DFT results

formula  symmetry  theory  remark  ΔE_f [eV per atom]
Co4Rh  I4/mmm  DFT-LDA  doubtful: it includes the strain energy of another functional's geometry  0.1